First-principles data

Calculations on MgCd₃HgTe₅ in #8 with DFT (PBEsol) yield a volume of 34 Å³/atom.

Calculations on Mn₄PSbAs₂ in #8 with MACE-MPA-0 (machine-learned potential) yield a volume of 15 Å³/atom.

Calculations on Zr₃PtRhPdAlIn₂ in #6 with hybrid DFT (HSE06) yield a volume of 19 Å³/atom.

Calculations on Mg₈In₆AlCd in #139 with DFT (r2SCAN) yield a volume of 22 Å³/atom.

With MACE-MPA-0 (machine-learned potential), we obtain for AcOH in #216 a volume of 17 Å³/atom.

With r2SCAN+rVV10, we obtain for ScZrFeSi₂ in #12 a volume of 16 Å³/atom.

With DFT (r2SCAN), we obtain for HgCd4STe4 in I-4 a volume of 33 Å³/atom.

With DFT (r2SCAN), we obtain for Mn₂Fe₄CoNi₂Pd₃ in #25 (remark: doubtful: it relaxed to a cell whose proportions differ from the given one's by over 8%) a volume of 13 Å³/atom.

With PET-MAD-S 1.6 (machine-learned potential), we obtain for Ta₃Mo₂ in #139 a volume of 17 Å³/atom.

With hybrid DFT (HSE06), we obtain for CsLaTe₂ in #166 a volume of 44 Å³/atom.

With hybrid DFT (HSE06), we obtain for MgGa₂Se₄ in #111 a volume of 25 Å³/atom.

Calculations on NbFeP in #62 with PET-OMat-S (machine-learned potential) yield a volume of 13 Å³/atom.

Calculations on Cu₃NiAl₄ in #123 with hybrid DFT (HSE06) yield a volume of 13 Å³/atom.

Calculations on Ti₄P₅ in #87 with MS-B86bl yield a volume of 17 Å³/atom.

Calculations on Ca2Li8As3P in Pm with PET-OMat-S (machine-learned potential) yield a volume of 18 Å³/atom.

Calculations on CaTlTeI in #160 with r2SCAN+rVV10 yield a volume of 37 Å³/atom.